cubic AsRu<sub>8</sub>Si<sub>7</sub> (space group #221) by DFT-r2SCAN → centre of the filled Ru d states -3.72 eV